Simulation summary

formula; symmetry; method; result
TlK4CuO2S; P4/mmm; HISS+SOC; "elastic constant C13 23.24 GPa; elastic constant C33 70.99 GPa; elastic constant C44 7.62 GPa; Poisson's ratio (Hill average) 0.330; longitudinal speed of sound in a polycrystal 3.684 km/s; transverse speed of sound in a polycrystal 1.856 km/s"
ordered InP0.6As0.4; I-4m2, #119; r2SCAN meta-GGA; "elastic constant C13 49.81 GPa; elastic constant C33 91.40 GPa; elastic constant C44 42.55 GPa; Poisson's ratio (Hill average) 0.284; Vickers hardness (empirical estimate) 4.857 GPa; longitudinal speed of sound in a polycrystal 4.593 km/s"
ordered InSe0.5S0.5; R3m, #160; PBEsol+D3; "elastic constant C13 20.65 GPa; elastic constant C33 51.22 GPa; elastic constant C44 16.49 GPa; Poisson's ratio (Hill average) 0.277"
In1 Ta3; P4/mmm, #123; HSE12s; "elastic constant C13 123.3 GPa; elastic constant C33 241.1 GPa; elastic constant C44 107.6 GPa; Poisson's ratio (Hill average) 0.286; longitudinal speed of sound in a polycrystal 4.443 km/s; transverse speed of sound in a polycrystal 2.433 km/s"
ordered Mg0.4Cd0.4Zn0.2Se; I-4m2, #119; DFT (PBEsol); "elastic constant C13 45.57 GPa; elastic constant C33 65.77 GPa; elastic constant C44 23.31 GPa; Poisson's ratio (Hill average) 0.355; longitudinal speed of sound in a polycrystal 3.998 km/s; transverse speed of sound in a polycrystal 1.897 km/s"
MgZr2Sn; P4/mmm; DFT (PBEsol); "elastic constant C13 75.18 GPa; elastic constant C33 132.7 GPa; elastic constant C44 79.71 GPa; Poisson's ratio (Hill average) 0.283; longitudinal speed of sound in a polycrystal 4.953 km/s; transverse speed of sound in a polycrystal 2.726 km/s"
ordered In2CS0.5Se0.5; I-4, #82; r2SCAN meta-GGA; "elastic constant C13 67.64 GPa; elastic constant C33 111.0 GPa; elastic constant C44 54.54 GPa; Poisson's ratio (Hill average) 0.300; longitudinal speed of sound in a polycrystal 4.834 km/s; transverse speed of sound in a polycrystal 2.584 km/s"
C1 Ga1 V2; R3m, #160; DFT (PBEsol); "elastic constant C13 118.1 GPa; elastic constant C33 344.3 GPa; elastic constant C44 147.5 GPa; Poisson's ratio (Hill average) 0.211; longitudinal speed of sound in a polycrystal 7.530 km/s; transverse speed of sound in a polycrystal 4.555 km/s"
Al1 Ca1 Ga1 Ir1; R3m, #160; DFT (PBEsol); "elastic constant C13 28.22 GPa; elastic constant C33 92.95 GPa; elastic constant C44 24.81 GPa; Drude plasma energy (mean over directions) 4.394 eV; Drude plasma energy (in the basal plane) 5.287 eV; Drude plasma energy (along c) 1.421 eV"
Ba1 O6 Pb2 Ru1; R-3, #148; DFT (PBEsol); "elastic constant C13 47.85 GPa; elastic constant C33 113.9 GPa; elastic constant C44 27.29 GPa; largest spin moment on one atom 0.889 μB; Poisson's ratio (Hill average) 0.379; longitudinal speed of sound in a polycrystal 3.610 km/s"
Cd6 S3 Se2 Te1; P31m, #157; DFT (PBEsol); "elastic constant C13 38.68 GPa; elastic constant C33 86.22 GPa; elastic constant C44 13.14 GPa; Poisson's ratio (Hill average) 0.367; longitudinal speed of sound in a polycrystal 3.719 km/s; transverse speed of sound in a polycrystal 1.704 km/s"
TaZnGaAl; I-4m2; DFT (PBEsol); "elastic constant C13 74.30 GPa; elastic constant C33 237.8 GPa; elastic constant C44 95.12 GPa; Drude plasma energy (mean over directions) 4.496 eV; Drude plasma energy (in the basal plane) 4.462 eV; Drude plasma energy (along c) 4.564 eV"
InAl2As2Sb; P3m1; PBEsol+D3(BJ); "elastic constant C13 37.10 GPa; elastic constant C33 121.3 GPa; elastic constant C44 26.53 GPa; Poisson's ratio (Hill average) 0.293; Vickers hardness (empirical estimate) 4.663 GPa; longitudinal speed of sound in a polycrystal 4.728 km/s"
Bi1 Ge1 V1; I4mm, #107; N12; "elastic constant C13 50.31 GPa; elastic constant C33 108.4 GPa; elastic constant C44 43.36 GPa; Poisson's ratio (Hill average) 0.265; longitudinal speed of sound in a polycrystal 3.986 km/s; transverse speed of sound in a polycrystal 2.252 km/s"
ordered Mg0.5Zn0.5Se; R3m, #160; DFT (PBEsol); "elastic constant C13 35.64 GPa; elastic constant C33 96.34 GPa; elastic constant C44 15.98 GPa; Poisson's ratio (Hill average) 0.338; longitudinal speed of sound in a polycrystal 4.376 km/s; transverse speed of sound in a polycrystal 2.163 km/s"
Ti1 V2; I4/mmm, #139; DFT (PBEsol); "elastic constant C13 112.7 GPa; elastic constant C33 250.2 GPa; elastic constant C44 19.24 GPa; Drude plasma energy (mean over directions) 5.236 eV; Drude plasma energy (in the basal plane) 5.613 eV; Drude plasma energy (along c) 4.388 eV"
RbCu3OSe; P3m1; DFT (PBEsol); "elastic constant C13 13.29 GPa; elastic constant C33 19.86 GPa; elastic constant C44 7.75 GPa; Poisson's ratio (Hill average) 0.324; longitudinal speed of sound in a polycrystal 2.571 km/s; transverse speed of sound in a polycrystal 1.310 km/s"
CsNaHgTe2; I-4m2; DFT (PBEsol); "elastic constant C13 11.87 GPa; elastic constant C33 25.09 GPa; elastic constant C44 9.43 GPa; Poisson's ratio (Hill average) 0.266; longitudinal speed of sound in a polycrystal 2.351 km/s; transverse speed of sound in a polycrystal 1.327 km/s"
Cu1 Ge1 S4 Y1; I-4, #82; DFT (PBEsol); "elastic constant C13 22.35 GPa; elastic constant C33 34.56 GPa; elastic constant C44 21.36 GPa; Poisson's ratio (Hill average) 0.251; longitudinal speed of sound in a polycrystal 3.993 km/s; transverse speed of sound in a polycrystal 2.301 km/s"
NaYIn2Cl6; R3; DFT (PBEsol); "elastic constant C13 12.36 GPa; elastic constant C33 16.41 GPa; elastic constant C44 7.75 GPa; Poisson's ratio (Hill average) 0.348; longitudinal speed of sound in a polycrystal 2.784 km/s; transverse speed of sound in a polycrystal 1.345 km/s"
Al1 P1 Se1 Zn1; R3m, #160; DFT (PBEsol); "elastic constant C13 42.50 GPa; elastic constant C33 143.1 GPa; elastic constant C44 32.65 GPa; Poisson's ratio (Hill average) 0.288; longitudinal speed of sound in a polycrystal 5.638 km/s; transverse speed of sound in a polycrystal 3.076 km/s"
LaRhSi2; R-3m; DFT (PBEsol); "elastic constant C13 72.08 GPa; elastic constant C33 165.4 GPa; elastic constant C44 70.75 GPa; Drude plasma energy (mean over directions) 3.615 eV; Drude plasma energy (in the basal plane) 3.975 eV; Drude plasma energy (along c) 2.757 eV"
La2YGe; P4/mmm; DFT (PBEsol); "elastic constant C13 41.88 GPa; elastic constant C33 92.01 GPa; elastic constant C44 44.65 GPa; Drude plasma energy (mean over directions) 4.013 eV; Drude plasma energy (in the basal plane) 3.972 eV; Drude plasma energy (along c) 4.095 eV"
Bi1 F1 Te1; P3m1, #156; vdW-DF-cx; "elastic constant C13 30.48 GPa; elastic constant C33 30.23 GPa; elastic constant C44 16.85 GPa; Poisson's ratio (Hill average) 0.310"